{"formula": "MgGeS2", "sg": "P63mc, hexagonal", "xc": "hybrid DFT (HSE06)", "calculated minimum direct band gap [eV]": 2.864}
{"formula": "TlBiSe3", "sg": "R3m, rhombohedral", "xc": "rVV10", "remark": "doubtful: the gap is so narrow that the bands may be crossed or inverted", "calculated minimum direct band gap [eV]": 0.651}
{"formula": "GaSCl", "sg": "P21/m, monoclinic", "xc": "r2SCAN+D3(BJ)-ATM+SOC", "calculated minimum direct band gap [eV]": 3.471}
{"formula": "CaF2", "sg": "Fm-3m, cubic", "case": "-2.25% [111] uniaxial strain, lateral dimensions fixed", "xc": "DFT (r2SCAN)", "calculated minimum direct band gap [eV]": 8.370, "measured": "unstrained CaF2 (fluorite, Fm-3m): smallest direct gap = 11.7 eV (single crystal, Γ15-Γ1 interband transition, above exciton peak, reflection spectra)"}